Computed values

formula & symmetry & system & theory & electron affinity (EA) [eV] \\
\hline
tetragonal Ti$_{2}$Pt$_{2}$AlSb (001) & I-42d & terminated by 2 Pt, with Ti$_{2}$AlSb beneath, from the bulk band edges & HSE06 & 3.81 \\